First-principles data

Formula, Case, Method, Remark, Result
amorphous In-Ga-Zn oxide (In:Ga:Zn = 2:1:3), "O atom (neighbours Ga at 1.85 Å (which has 4 O), Zn at 1.99 Å (4 O), Zn at 2.05 Å (4 O), Zn at 2.06 Å (4 O)), defect-free, quenched sample 3, 1 eV broadening, energy scale calibrated to ZnO's measured peak", r2SCAN with half a core hole, such values missed their lab check; a learned potential made the glass, onset energy of the oxygen K-edge NEXAFS spectrum at the 0.25 Mb level 532.74 eV; intensity-weighted mean energy of the O K-edge absorption (528–548 eV) 538.73 eV; energy of the 1st of 3 peaks in the oxygen K-edge X-ray absorption spectrum 535.6 eV; O K-edge photoabsorption peak location (no. 2 of 3) 537.4 eV; position of the 3rd of 3 oxygen K-edge X-ray absorption peaks 544.1 eV
the reaction Ti(NH3)CpCl2* → Ti(NH3)CpCl* + Cl* on N/Ti-terminated TiN(100), -, harmonic transition-state theory on optB88-vdW//rev-vdW-DF2, the same calculation in rev-vdW-DF2 missed its lab check on barriers; a lower minimum than the products' lies just after the saddle, "log10 of the site-normalized backward rate constant in s⁻¹ at unit coverages, 300 °C 9.8"
a single Ni adatom at a close-packed step of Nb(110), -, r2SCAN+rVV10, the program warned about an electronic state; the slab's magnetism may be an artefact, ΔE(terrace → step foot) -0.563 eV
HfO2 in the orthorhombic Pbcn structure with 3.12% Sc and 3.12% P substitution on the cation sublattice, "stress-free, one quasi-random Hf30ScPO64 cell", DFT (PBEsol), not checked against measurements, energy above the polar orthorhombic phase (Pca2_1) 55.8 meV per formula unit
O-site C with added H close to the a-SiO2/a-InGaZnO4 interface, 6.4 Å into the amorphous InGaZnO4 from interface 2, DFT (r2SCAN), one site in one model; the glass itself may hold the carrier; includes a wider rearrangement of the stack; an unsure charge correction; its depth differs with its charge; the same calculation in HSE06 missed its lab check, "E(+7/+5) − EV, with EV of amorphous InGaZnO4 1.25 eV"
product complex of the gas-phase ligand exchange Ir(Me-amd)(CO)2 + Al(CH3)3 → Ir(CH3)(CO)2 + Al(Me-amd)(CH3)2, "singlet; Me-amd: N,N'-dimethylacetamidinate", PW6B95-D3(BJ)//ωB97X-D3(BJ), not checked against measurements, "enthalpy minus the summed enthalpies of the isolated reactants, all at 298 K -166.7 kJ mol⁻¹"
non-polar Pbcn phase of HfO2 with 6.25% of the cations replaced by Sc and 1.56% of the O sites vacant for charge compensation, "clamped to the polar phase's (111) plane at +3% biaxial strain, in its own lowest orientation, one quasi-random Hf30Sc2O63 cell", DFT (PBEsol), not checked against measurements, total energy relative to the ferroelectric orthorhombic (Pca2_1) film 40.9 meV per formula unit
amorphous ternary oxide containing indium and gallium in a mole ratio of 1 to 5, "Ga atom (with a share of the trapped electrons; neighbours O at 1.90, 2.07 and 2.23 Å; nearest metal Ga at 2.99 Å; 1.5 Å from the defect) at an O vacancy (charge 0; the missing O was bonded to 3 Ga; nearest metals Ga at 1.5 Å, Ga at 2.0 Å, Ga at 2.1 Å, In at 3.5 Å and Ga at 3.7 Å)", DFT (r2SCAN), a learned potential made the glass, "gain ΔNs in sphere-integrated s-state occupation, referenced to the same atom in the defect-free system 0.22"